{"compound": "YAG (Y3Al5O12)", "space_group": "Ia-3d", "system": "Be replacing Y", "method": "r²SCAN", "remark": "this charge state isn't settled", "distance between Be and its nearest neighbor O in the +2 charge state [Å]": 1.71, "beryllium displacement from the lattice site in the +2 charge state [Å]": 0.79, "distance between Be and its nearest neighbor O in the 0 charge state [Å]": 1.59, "beryllium displacement from the lattice site in the 0 charge state [Å]": 1.31, "distance between Be and its nearest neighbor O in the -1 charge state [Å]": 1.59, "beryllium displacement from the lattice site in the -1 charge state [Å]": 1.26}